First-principles data

Q: What does r²SCAN give for CdPd5As (space group P4/mmm)?
A: The average Bader charge of Pd is -0.15 e, the average Bader charge of Cd is 0.54 e and the average Bader charge of As is 0.22 e.

Task: estimate the r²SCAN result for BiIrTi6 (space group Pm-3).
Answer: average Bader charge of Ti 0.76 e, average Bader charge of Ir -3.03 e and average Bader charge of Bi -1.55 e

Q: What does r²SCAN give for La2Ni2InAl (space group Cm)?
A: The average Bader charge of La is 1.26 e, the average Bader charge of Ni is -1.21 e, the average Bader charge of In is -0.62 e and the average Bader charge of Al is 0.53 e.

Q: What does r2SCAN+rVV10 give for PtBa3 (space group Cmcm)?
A: The average Bader charge of Ba is 0.68 e and the average Bader charge of Pt is -2.04 e.

Task: estimate the r2SCAN+rVV10 result for Ba3Na3AsP2 (space group P-62m).
Answer: average Bader charge of Na 0.77 e, average Bader charge of Ba 1.24 e, average Bader charge of As -2.06 e and average Bader charge of P -2.00 e

Task: estimate the r²SCAN result for Rh5NbGe (space group P4/mmm).
Answer: average Bader charge of Nb 1.53 e, average Bader charge of Rh -0.38 e and average Bader charge of Ge 0.37 e

Q: What does r²SCAN give for CsY(BH4)4 (space group I41/a)?
A: The average Bader charge of Cs is 0.91 e, the average Bader charge of Y is 2.11 e, the average Bader charge of B is 1.77 e and the average Bader charge of H is -0.63 e.

Q: What does r²SCAN give for VRbCs2O4 (space group P21/m)?
A: The average Bader charge of Cs is 0.86 e, the average Bader charge of Rb is 0.85 e, the average Bader charge of V is 2.21 e and the average Bader charge of O is -1.19 e.

Task: estimate the r²SCAN result for Al9Ga2Zr4Si (space group Pmmm).
Answer: average Bader charge of Zr 0.96 e, average Bader charge of Ga -0.76 e, average Bader charge of Al -0.11 e and average Bader charge of Si -1.34 e

Q: What does r²SCAN give for CeCo2Si2 (space group I4/mmm)?
A: The average Bader charge of Ce is 1.53 e, the average Bader charge of Co is -0.56 e and the average Bader charge of Si is -0.20 e.

Task: estimate the r²SCAN result for CaSnV2O8 (space group C2/m).
Answer: average Bader charge of Ca 1.67 e, average Bader charge of Sn 2.65 e, average Bader charge of V 2.28 e and average Bader charge of O -1.11 e

Q: What does r²SCAN give for Mn3Ni4Zn (space group R-3m)?
A: The average Bader charge of Mn is 0.60 e, the average Bader charge of Ni is -0.49 e and the average Bader charge of Zn is 0.16 e.

Q: What does r²SCAN give for Sn4Rh2Y3 (space group C2/m)?
A: The average Bader charge of Y is 1.63 e, the average Bader charge of Rh is -1.07 e and the average Bader charge of Sn is -0.69 e.

Task: estimate the r²SCAN result for ScLu15O24 (space group C2).
Answer: average Bader charge of Lu 2.18 e, average Bader charge of Sc 2.10 e and average Bader charge of O -1.45 e

Task: estimate the r²SCAN result for InPd8Ba3 (space group R3m).
Answer: average Bader charge of Ba 1.17 e, average Bader charge of Pd -0.49 e and average Bader charge of In 0.45 e

Q: What does r²SCAN give for TmK3Si2O7 (space group P63/mcm)?
A: The average Bader charge of K is 0.85 e, the average Bader charge of Tm is 2.26 e, the average Bader charge of Si is 3.31 e and the average Bader charge of O is -1.63 e.

Q: What does r2SCAN+rVV10 give for Cu2MgI4 (space group P-42m)?
A: The average Bader charge of Cu is 0.38 e, the average Bader charge of Mg is 1.64 e and the average Bader charge of I is -0.60 e.

Q: What does r²SCAN give for Rh8Ba3B6 (space group Fmmm)?
A: The average Bader charge of Ba is 1.22 e, the average Bader charge of Rh is -0.36 e and the average Bader charge of B is -0.13 e.

Q: What does r²SCAN give for VUSr2S6 (space group P-1)?
A: The average Bader charge of Sr is 1.59 e, the average Bader charge of U is 2.13 e, the average Bader charge of V is 1.59 e and the average Bader charge of S is -1.15 e.

Task: estimate the r²SCAN result for AlPdZr (space group Cmcm).
Answer: average Bader charge of Zr 1.56 e, average Bader charge of Pd -2.38 e and average Bader charge of Al 0.82 e

Task: estimate the r²SCAN result for Rh3Sc4Ge (space group Pmmm).
Answer: average Bader charge of Sc 1.56 e, average Bader charge of Rh -1.62 e and average Bader charge of Ge -1.35 e

Task: estimate the r2SCAN+U result for V3NbMn2O12 (space group Pm).
Answer: average Bader charge of Mn 1.66 e, average Bader charge of Nb 2.81 e, average Bader charge of V 2.34 e and average Bader charge of O -1.09 e

Task: estimate the r2SCAN+rVV10 result for CsRb2AgS2 (space group Pnnm).
Answer: average Bader charge of Cs 0.78 e, average Bader charge of Rb 0.78 e, average Bader charge of Ag 0.08 e and average Bader charge of S -1.21 e

Q: What does r2SCAN+rVV10 give for AlSe (space group C2/m)?
A: The average Bader charge of Se is -1.50 e.

Task: estimate the r²SCAN result for SnCo5Sc2B2 (space group P4/mbm).
Answer: average Bader charge of Sc 1.56 e, average Bader charge of Co -0.41 e, average Bader charge of Sn 0.05 e and average Bader charge of B -0.56 e

Task: estimate the r²SCAN result for MnCu2AgS4 (space group I-42m).
Answer: average Bader charge of Ag 0.49 e, average Bader charge of Cu 0.65 e, average Bader charge of Mn 1.22 e and average Bader charge of S -0.75 e

Task: estimate the r²SCAN result for Ca3Ni4Ga4 (space group I-43m).
Answer: average Bader charge of Ca 1.36 e, average Bader charge of Ni -0.63 e and average Bader charge of Ga -0.39 e

Task: estimate the r²SCAN result for RuCeAsO (space group P4/nmm).
Answer: average Bader charge of Ce 2.02 e, average Bader charge of Ru -0.24 e, average Bader charge of As -0.46 e and average Bader charge of O -1.32 e

Q: What does r²SCAN give for Zn2AgSc2 (space group P4/mbm)?
A: The average Bader charge of Sc is 1.52 e, the average Bader charge of Ag is -0.90 e and the average Bader charge of Zn is -1.07 e.

Q: What does r²SCAN give for AlLaBaO4 (space group P21/m)?
A: The average Bader charge of Ba is 1.60 e, the average Bader charge of La is 2.11 e, the average Bader charge of Al is 2.53 e and the average Bader charge of O is -1.56 e.

Task: estimate the r²SCAN result for Mn2Rh5SiB2 (space group P4/mbm).
Answer: average Bader charge of Mn 0.98 e, average Bader charge of Rh -0.53 e, average Bader charge of Si 0.71 e and average Bader charge of B 0.00 e

Task: estimate the r2SCAN+rVV10 result for (H3O)Cl·5H2O (space group Pbcm).
Answer: average Bader charge of O -1.25 e, average Bader charge of H 0.63 e and average Bader charge of Cl -0.75 e